Calculated properties

r2SCAN gives a neutral Be vacancy in BeH2 (I-42d) (48-atom cell) (remark: doubtful: the result may have an error that comes from the set-up or the analysis) a mean outward relaxation of the nearest neighbours around the defect of -0.731 Å.
r2SCAN predicts that a neutral N vacancy (site 2 of 4) in TaNb2N3 (Imm2) (24-atom cell) has a mean outward relaxation of the nearest neighbours around the defect of 0.012 Å and a largest displacement magnitude among host-lattice atoms of 0.021 Å.
r2SCAN predicts that Rh$_{Zr}^{0}$ in ZrMnRh$_{2}$ (#225) (supercell of 32 atoms) has a mean outward relaxation of the nearest neighbours around the defect of -0.010 Å and a largest displacement magnitude among host-lattice atoms of 0.074 Å.
PBEsol predicts that V$_{Cr}^{0}$ in CrNi$_{7}$ (#225) (supercell of 32 atoms) has a mean outward relaxation of the nearest neighbours around the defect of -0.017 Å and a largest displacement magnitude among host-lattice atoms of 0.017 Å.
PBEsol gives V$_{Mo}^{0}$ (15-fold site) in Mo$_{4}$Fe$_{3}$ (#65) (supercell of 42 atoms) (remark: doubtful) a mean outward relaxation of the nearest neighbours around the defect of -0.016 Å and a largest displacement magnitude among host-lattice atoms of 0.082 Å.
PBEsol gives V$_{Gd}^{0}$ in GdCu$_{2}$O$_{4}$ (#88) (supercell of 28 atoms) a mean outward relaxation of the nearest neighbours around the defect of 0.184 Å and a largest displacement magnitude among host-lattice atoms of 0.223 Å.
r2SCAN gives V$_{Se}^{0}$ in Sn$_{4}$S$_{3}$SeTe$_{4}$ (#8) (supercell of 48 atoms) a mean outward relaxation of the nearest neighbours around the defect of 0.295 Å and a largest displacement magnitude among host-lattice atoms of 0.577 Å.
r2SCAN+D3(BJ) predicts that V$_{Cu}^{0}$ in CuI$_{2}$O$_{6}$ (#11) (supercell of 36 atoms) has a mean outward relaxation of the nearest neighbours around the defect of 0.128 Å and a largest displacement magnitude among host-lattice atoms of 0.270 Å.
rVV10 gives Te$_{Co}^{0}$ in CoTeBr (#59) (supercell of 24 atoms) a mean outward relaxation of the nearest neighbours around the defect of 0.302 Å and a largest displacement magnitude among host-lattice atoms of 0.662 Å.
r2SCAN gives In$_{Pt}^{0}$ in Sc$_{4}$PtIn$_{3}$ (#123) (supercell of 32 atoms) a mean outward relaxation of the nearest neighbours around the defect of 0.121 Å and a largest displacement magnitude among host-lattice atoms of 0.126 Å.
r2SCAN gives V$_{P}^{0}$ (site 1 of 2) in In$_{6}$NP$_{2}$As$_{3}$ (#1) (supercell of 24 atoms) a mean outward relaxation of the nearest neighbours around the defect of -0.156 Å and a largest displacement magnitude among host-lattice atoms of 0.635 Å.
r2SCAN gives V$_{Ga}^{0}$ (site 7 of 8) in Ga$_{4}$N$_{3}$As (#6) (supercell of 32 atoms) (remark: doubtful: the result may have an error that comes from the set-up or the analysis) a mean outward relaxation of the nearest neighbours around the defect of 0.382 Å.